## adsorbed In4 cluster on an α-cristobalite SiO2(101) slab with areal densities of 2.4 nm⁻² for OSi(CH3)3 and 2.4 nm⁻² for OH, lowest-lying isomer found, unreacted with the support
GGA-PBEsol results
remark: the same calculation in r2SCAN+rVV10 missed its lab check; may include a change of the surface itself; an atom lies within the surface; the flat form isn't level
per-atom atomisation energy of the adsorbed cluster into gas-phase atoms, leaving the clean slab: 1.44 eV
ΔE of fission into supported clusters of size 2 and 2: 2.27 eV

## amorphous indium gallium zinc oxide with an atomic ratio of In:Ga:Zn = 2:1:1, O atom (bonded to 3 In; 3.77 Å from the defect) at an O vacancy (charge +2; the missing O was bonded to 3 In and 1 Ga; nearest metals In at 2.2 Å, In at 2.3 Å, Ga at 2.4 Å, In at 2.5 Å and In at 3.3 Å)
r2SCAN meta-GGA results
remark: not checked against measurements; a learned potential made the glass; without the cell's charged background, about 0.2 eV higher per unit of positive charge; with the core hole its sign may differ
initial-state chemical shift of the O 1s binding energy from its mean in the defect-free film: 0.07 eV
initial-state contribution to the O 1s binding energy shift, referenced to the same atom with no defect present: -0.01 eV

## Sb at the Σ3 (112)[1-10] symmetric tilt grain boundary in bcc Mo, one solute atom per 0.73 nm²
GGA-PBEsol results
remark: only its sign in r2SCAN was checked against measurements
solute-induced change in the work of separation per solute atom in the Rice-Wang model, lowest-energy site on either fracture surface (negative = embrittling): -2.81 eV

## gaseous MnS, name: manganese monosulfide
binary-encounter-Bethe (BEB) theory on G0W0 levels//ωB97X-D3(BJ) results
remark: not checked against measurements
total electron-impact ionization cross section at the peak: 9.32 Å²
electron ionization (EI) cross-section peak energy: 59 eV

## amorphous In-Ga oxide (In:Ga = 1:5), O atom (neighbours Ga at 1.85 Å (which has 5 O), Ga at 1.87 Å (4 O), In at 2.16 Å (5 O)), defect-free, quenched sample 6, 1 eV broadening, energy scale calibrated to ZnO's measured peak
LAK with a full core hole on r2SCAN geometries results
remark: not checked against measurements; a learned potential made the glass
O K-edge σ_abs at peak 1 of 4: 1.32 Mb
maximum cross-section σ_max of O K-edge absorption peak 2 of 4: 1.14 Mb
absolute height of the 3rd of 4 oxygen K-edge absorption peaks: 0.48 Mb
O K-edge XAS peak cross-section (peak 4 of 4): 0.41 Mb

## O diffusing along the Rh(111)/TiN(111) CSL interface (N termination), domain-matched at 16:13 surface unit cells, 13.9° twist, TiN carrying strains of -0.4% and -0.4%
r2SCAN meta-GGA results
remark: this method missed its lab check; an idealized interface; metastable, as the host can rebuild around the defect
ΔE_seg (reference: most stable solute site in bulk Rh, negative = segregation favored): -1.21 eV

## cubic ordered Ga0.875Al0.125As (No. 216), interstitial Cu atom (Cu_{i}), atomically ordered alloy
DD-RSH-CAM + a hydrogenic model with r2SCAN's band mass results
remark: a lower state may be missing; spin-orbit coupling matters here, and is left out; less sure for a partly filled d or f shell; this method missed its lab check
(+/0) charge transition level above the VBM: 1.71 eV
donor ionization energy (+/0): 0.00 eV

## reaction Cu(P(CH3)3)(acac)* → Cu(CH3C(O)CHC(CH2)O)(P(CH3)3)* + H* on Al-terminated θ-CuAl2(001) precovered with 21.9 Cu per nm², 1.83 nm² cell, acac: acetylacetonate
optB88-vdW//rev-vdW-DF2 results
remark: the same calculation in rev-vdW-DF2 missed its lab check on clean surfaces' barriers; the surface itself rearranges; a bond is so stretched that an adsorbate may be little more than its pieces; the layer rearranges into a lower form than its reference; an adsorbed state may be short-lived; it may split as it lands; counts from the reactant's rearranged layer; the top may be too high, as its layer is in a higher form than the reactant's; the layer is metastable
ETS − EIS, with the adsorbed reactant as initial state: 1.09 eV

## t-phase HfO2 (P42/nmc) with 12.5 cation % La filled layer by layer into adjacent cation planes stacked along [010] of the polar phase and compensating vacancies at 3.12% of the O positions, relaxed lattice, Hf28La4O62 simulation cell
r2SCAN+rVV10 results
remark: this method missed its lab check; the tetragonal cell is distorted, and is tetragonal only on average
mean static dielectric constant at fixed strain: 28.6
smallest principal value of εr^S (static): 26.7
intermediate principal static dielectric constant (strain-clamped): 28.0
largest principal static dielectric constant at fixed strain: 31.0

## AlN (wurtzite), Ga content 8.33% and Gd content 8.33% of cation sites, zero external stress, single Al40Ga4Gd4N48 SQS cell, lowest-lying free (unconstrained) switching path found, 48-f.u. cell
DFT-LDA results
remark: not checked against measurements
polarization reversal barrier: 80.2 meV per formula unit

## unsupported 8-cation-layer HfO2 (112) slab cleaved from the tetragonal P42/nmc phase, indexing cell 3.6 Å × 3.6 Å × 5.2 Å, NH3 uptake of 3 per 36 Å² per side
PBEsol on r2SCAN+rVV10 geometries results
remark: not checked against measurements; the film left that phase as it relaxed, and what it became depends on the search; the bare film is only metastable
ΔE_ads per NH3 vs. the bare slab (exothermic if negative): -1.339 eV

## surface step SiH4* + I* → SiH3* + HI* on the Si-terminated TaSi2(10-12) surface carrying 6.5 preadsorbed I per nm², A = 1.53 nm²
r2SCAN+rVV10//rev-vdW-DF2 results
remark: not checked against measurements; the surface itself rearranges; an adsorbed state may be short-lived; the layer rearranges into a higher form than its reference, and a lower one may exist; the search may have missed a lower arrangement of the layer
ΔE_rxn (species adsorbed separately): 0.63 eV